Zr₂Zn₁₆Ga (#160) was studied in DFT-r2SCAN, where its reflectivity at 450 nm equals 57 %, its reflectivity at 550 nm equals 55 %, its reflectivity at 633 nm equals 56 % and its reflectivity at 650 nm equals 56 %. Within DFT-r2SCAN, Co2NiPd (P4/nmm) is found to have a reflectivity at 450 nm of 64 %, a reflectivity at 550 nm of 66 %, a reflectivity at 633 nm of 70 % and a reflectivity at 650 nm of 70 %.